PET-MAD-S 1.6 (machine-learned potential) predicts that Hf₃SnS₅Se₂Te in Cm, #8 has a formation energy of -1.32 eV per atom. SevenNet-l3i5 (machine-learned potential) gives a neutral silicon vacancy (VSi) in zinc metasilicate in C2/m, #12 (30-atom host supercell, chemical potentials taken from the elemental phases) a formation energy of 12.77 eV. DFT-PBEsol predicts that a (001) slab of MoSi2-type AlAu₂ (d_slab = 4.4 Å) has a surface energy of 1.29 J/m². DFT-PBEsol gives a neutral N vacancy (next to 1 Hf and 5 Zr) in HfZr3N4 in P-1 (32-atom cell) a mean outward shift of the defect site's first shell of neighbours of 0.060 Å and a largest shift of a host atom of 0.078 Å. r²SCANh gives Li₂BiNbO₆ in Amm2, #38 a computed band gap of 1.56 eV. TPSS gives Mg₂ZnSi₂GeP₆ in Cm, #8 (remark: doubtful: the average over energy may be far from the value at the Fermi level itself, and can even change the other way) a density of states within about 0.4 eV of the Fermi level of 0.196 states/eV per atom. PW91 gives LiNbO3-type ZnSnO3 in R3c a computed smallest direct gap of 1.106 eV. Measurements on it find a band gap of 3.4 eV. WC predicts that a neutral silicon vacancy (VSi) (site 2 of 5) in Ge₅Si₉ in C2, #5 (28-atom simulation cell) has a computed gap between filled and empty levels of 0.000 eV. PET-OMat-S (machine-learned potential) gives a (11-20) slab of GaAlAs₂ in P3m1, #156 (d_slab = 10.0 Å) a surface energy of 0.56 J/m². PBE+D3(BJ) gives HfZrP₂Cl₂ in Pm, #6 a mean spacing of the layers of 5.926 Å. DFT-r2SCAN gives chlorine substituting for selenium (ClSe) (next to 1 Mg and 3 Zn) in MgZn₂SeTe₂ in Cm, #8 (dopant: Cl, 16.7%) a computed widest gap near the Fermi level of 1.508 eV and a computed gap between filled and empty levels of 0.000 eV. SCAN predicts that ScSbSe₂Te in R3m, #160 has a hole mass (harmonic mean over directions) of 0.172 m_e. RPBE gives a (010) slab of PtPdGeSi in P2₁/m, #11 (d_slab = 3.6 Å) a work function of 4.49 eV. HSEsol predicts that a (010) slab of MgCdZn₂O₄ in Amm2, #38 (d_slab = 8.0 Å) has an electron affinity of 4.98 eV. PET-OMat-S (machine-learned potential) predicts that a (010) slab of PdAuSn₈ in C222, #21 (d_slab = 17.4 Å) has a surface energy of 0.30 J/m². DFT-PBEsol predicts that Si4GeC3 in P-43m (remark: doubtful) has a density of states within about 0.4 eV of the Fermi level of 0.112 states/eV per atom. DFT (LDA) gives antimony substituting for sulfur (SbS) (next to 2 Cd and 2 Hg) in Cd₃HgS₂Se₂ in Pmm2, #25 (1/8 substitution) (remark: doubtful: it includes the strain energy of another functional's geometry) a substitution energy of 1.97 eV. DFT (LDA) predicts that a (11-20) slab of HfWCN in P3m1, #156 (d_slab = 7.4 Å) (remark: doubtful: it includes the strain energy of another functional's geometry) has a surface energy of 3.38 J/m². rev-vdW-DF2 predicts that phosphorus substituting for sulfur (PS) in PdPtSTe in R3m, #160 (1/7 substitution) has a substitution energy of -0.09 eV. DFT-PBEsol predicts that NaSnBi₂ in P4/mmm, #123 has a density of states within about 0.4 eV of the Fermi level of 0.482 states/eV per atom. vdW-DF-C09 gives a (010) slab of o-zirconium ruthenium phosphide (d_slab = 5.8 Å) a density of states within about 0.2 eV of the Fermi level of 0.663 states/eV per atom. DFT-r2SCAN gives BaLaFe₂O₆ in Fm-3m, #225 (remark: doubtful) a volume of 12.0 Å³ per atom. DFT (LDA) gives a neutral In-on-Zn antisite in ZnIn2S4 in Fd-3m (28-atom cell) a mean outward shift of the defect site's first shell of neighbours of 0.106 Å and a largest shift of a host atom of 0.106 Å. DFT-PBEsol predicts that a (110) slab of MnCoSb₄ in P2/m, #10 (d_slab = 8.6 Å) has a mean distance to the nearest neighbour of 2.473 Å, a distance between the film's outermost nuclei of 6.696 Å and a shortest distance between two atoms of 2.418 Å. DFT-PBEsol predicts that In₄GaAs₂Sb₃ in Cm, #8 has a volume of 30.7 Å³ per atom. DFT-r2SCAN predicts that ZrRuSi in P-62m (remark: doubtful) has a density of states within about 0.4 eV of the Fermi level of 0.422 states/eV per atom. optB86b-vdW gives CoPtPdNi in Pmmm a density of states within about 0.4 eV of the Fermi level of 1.429 states/eV per atom, a spin polarisation near the Fermi level of -61.71 % and a largest spin moment on one atom of 1.937 μB. DFT-HSE06 predicts that a sheet of MnSb₂F₁₂ in P-1, #2 (2 layers thick) has a computed band gap of 4.47 eV. vdW-DF gives a (100) slab of Ag₂CuSn in Pmn2₁, #31 (d_slab = 6.9 Å) (remark: doubtful) a density of states within about 0.2 eV of the Fermi level of 0.310 states/eV per atom. PET-OMat-S+D3(BJ) (machine-learned potential) predicts that a neutral S vacancy (site 3 of 6) in WMo3S6Se2 in P3m1 (36-atom cell, from the pure elements) has a formation energy of 3.66 eV. WC predicts that Pd₆ZnPb in P4/mmm, #123 has a density of states within about 0.4 eV of the Fermi level of 0.821 states/eV per atom. DFT-PBE predicts that a (11-20) slab of Ta₂AsP in P-6m2, #187 (d_slab = 10.0 Å) has a work function of 4.19 eV.